Computed values

1. Ge3SnZr2O9 (#65), at 12 GPa: DFT (PBEsol) calculated direct gap Eg,dir 1.775 eV